First-principles data

bare tungsten(110) versus amorphous HfO₂, OH coverage 6.7 nm⁻², initial uptake of tetrakis(dimethylamido)hafnium with no inhibitor, precursor partial pressure 10 Pa | transition-state theory on optB88-vdW//r2SCAN+rVV10 (no better than guessing on published processes) (remark: r2SCAN+rVV10 missed its lab check on sticking probabilities; first steps on ideal surfaces, not a film's selectivity; one patch of a glass that a learned potential made; this approach missed its lab check on selectivity; uptake on W(110) may be too high) | log10(R_W(110)/R_HfO₂) for uptake at 150 °C 0.0 | log10(R_W(110)/R_HfO₂) for uptake at 250 °C 0.0 | log10(R_W(110)/R_HfO₂) for uptake at 350 °C 0.0